Within r2SCAN, K1 Mo1 N2 in No. 122 is found to have a density of 3.78 g/cm³, an energy above competing phases of 45 meV/atom, a cohesive energy of 4.55 eV/atom and a states at Fermi level of 0.42 per eV per atom.

The (11-2) surface of HfTeO5 in C2/c was studied in r2SCAN+rVV10, where its ionization energy equals 7.24 eV.

Within HSE06, Dy2 Mo1 O6 in No. 15 (remark: 4f levels left out) is found to have a calculated band gap of 3.58 eV.

Fe1 Mn4 Sn3 in No. 162 was studied in r2SCAN, where its shear modulus equals 33 GPa and its Young's modulus equals 83 GPa.

Fe15 Ir1 in No. 221 was studied in r2SCAN, where its largest atomic moment equals 2.86 μB, its magnetisation equals 2.49 T, its size of the spin polarisation at Fermi level equals 63 % and its lead of parallel spins over the best other order equals 152 meV per magnetic atom.

C3 Hf8 N2(221) in No. 12 was studied in r2SCAN (remark: on (221), nearest to Hf), where its barrier to splitting adsorbed H2O in r2SCAN equals 0.17 eV and its transition-state energy for splitting H2O in r2SCAN equals -0.763 eV.

Ca1 Ni2 P1 Si1(201) in No. 129 (nonmagnetic calculation) was studied in r2SCAN, where its surface energy equals 1.43 J/m².

Within r2SCAN, Co1 Gd1 Si1 in No. 129 is found to have a volume of 17.5 Å³ per atom.

Within the study of doping limits (r2SCAN+rVV10, against HSE06's band edges), As3 Cd2 P1 Sn2 in No. 5 is found to have a n-type doping limit below the conduction-band bottom of -0.65 eV, a p-type doping limit above the valence-band top of -0.03 eV and a lower doping limit of -0.65 eV.

Within r2SCANh, Er2Ti2O7 pyrochlore (remark: 4f moments left out) is found to have a magnetic moment of 0.00 μB per atom.

Within r2SCAN+rVV10, harmonic, B12 Mg1 in No. 225 is found to have a lowest optical phonon at Γ (negative if imaginary) by r2SCAN of -263 cm⁻¹, a highest phonon at Γ without the LO shift by r2SCAN of 1119 cm⁻¹, a lowest phonon among the waves that double the cell (negative if imaginary) by r2SCAN of -265 cm⁻¹, a most imaginary phonon (negative, or 0 if there is none) by r2SCAN of -269 cm⁻¹ and a top of the phonon spectrum by r2SCAN of 1119 cm⁻¹.

Ba3 Ge1 O5 in No. 140 was studied in r2SCAN, where its depth of the self-trapped hole's level equals 1.36 eV and its hole self-trapping energy equals 0.57 eV.